## Pt2Pd3Si4 in No. 156
PET-OMat-S (machine-learned potential) results
formation energy from the elements: -0.40 eV atom⁻¹

## RuN3O3Br in No. 186
SevenNet-0 (machine-learned potential) results
remark: doubtful: it includes the strain energy of another functional's geometry
formation energy from the elements: -0.17 eV atom⁻¹

## SnHgSeTe in I-4m2
r2SCAN results
remark: doubtful: it includes the strain energy of another functional's geometry
formation energy from the elements: -0.20 eV atom⁻¹

## Hf5FeZn4 in No. 123
PBEsol results
formation energy from the elements: -0.24 eV atom⁻¹

## NbW4Cr5 in No. 123
PET-OMat-S (machine-learned potential) results
formation energy from the elements: 0.02 eV atom⁻¹

## Nb10Pb7 in No. 162
PBEsol results
formation energy from the elements: 0.26 eV atom⁻¹

## MoAs in No. 194
HSE06 results
formation energy from the elements: -0.28 eV atom⁻¹

## C4H7BrINO2 in No. 9
HSE06 results
formation energy from the elements: -0.39 eV atom⁻¹